First-principles data

Within LAK on r²SCAN geometries, an O atom (bonded to 3 In; 3.85 Å from the defect) at interstitial H (charge -1; as H on metal; nearest metals Ga at 1.6 Å, Zn at 1.7 Å, Ga at 3.1 Å, Ga at 3.1 Å and Ga at 3.1 Å) in amorphous InGaZnO4 of low density (5.53 g/cm³) (remark: such values missed their lab check; a learned potential made the glass; usually not the lowest form at this charge) is found to have a nuclear quadrupole coupling constant C_Q of ¹⁷O of 2.31 MHz.